DFT results

Task: estimate the GGA-PBE result for a sheet of Hf3Se5Te (-1.2% biaxial strain in its plane).
Answer: avg. NN distance r<sub>NN</sub> 2.690 angstrom, thickness t measured between outermost atomic centres 3.502 angstrom, shortest Hf nearest-neighbour distance 2.656 angstrom and first-shell Hf bond distance (max.) 2.904 angstrom

Q: What does PET-OMat-S (machine-learned potential) give for NbSiCSn (space group Pmm2, #25) (remark: without LO-TO splitting)?
A: The ω<sub>max</sub>(Γ) is 799 cm⁻¹.

Q: What does r²SCAN give for Sc<sub>2</sub>GaAlO<sub>6</sub> (space group P-6m2, #187) (biaxial ε<sub>∥</sub> = -2%, (0001) plane)?
A: The effective mass of electrons is 0.61 m_e.

Q: What does GGA-PBE give for NbAl (space group P4/mmm)?
A: The density of states within about 0.2 eV of the Fermi energy is 0.552 states/eV per atom, the mean Fermi speed is 5.137 10⁵ m/s, the second-order elastic constant C<sub>11</sub> is 301.7 GPa, the second-order elastic constant C<sub>12</sub> is 39.76 GPa, the second-order elastic constant C<sub>13</sub> is 105.0 GPa and the second-order elastic constant C<sub>33</sub> is 209.5 GPa.

Q: What does r²SCAN give for RhNi (space group R-3m, #166) (fixed CoNi cell)?
A: The magnetic moment per atom is 0.61 μ_B/atom.

Q: What does LAK give for HfNbTi2Si4 (space group Pmmm) (remark: doubtful: it includes the strain energy of another functional's geometry)?
A: The heat of formation is -0.36 eV per atom.

Q: What does GGA-PBEsol give for CrFeCo<sub>4</sub>Ge<sub>2</sub> (space group R-3m, #166) (biaxial ε<sub>∥</sub> = +2%, (0001) plane)?
A: The magnetic moment per atom is 1.25 μ_B/atom.

Q: What does GGA-PBE give for Ga3AlN3As (space group P3m1)?
A: The ρ<sub>calc</sub> is 5.178 g/cm³, the avg. NN distance r<sub>NN</sub> is 2.010 angstrom, the unit-cell parameter a is 3.381 angstrom, the cell length c is 11.44 angstrom and the mean bond length between the As site and its 4 nearest neighbours is 2.386 angstrom.

Task: estimate the GGA-PBE result for ScGaN2 (space group R-3m).
Answer: volume 10.6 A^3/atom

Q: What does GGA-PBE give for K<sub>3</sub>NaS<sub>2</sub>O<sub>8</sub> (space group P-3m1, #164) (under 2.5 GPa pressure) (remark: doubtful)?
A: The harmonic mean of the directional hole effective masses is 4.120 m_e.

Q: What does rev-vdW-DF2 give for Pt<sub>2</sub>Ga (space group P-62m, #189)?
A: The density of states within about 0.2 eV of the Fermi energy is 0.509 states/eV per atom.

Q: What does PET-MAD-S 1.6+D3(BJ) (machine-learned potential) give for Bi2Sb2STe5 (space group Pm)?
A: The volume is 32.3 A^3/atom.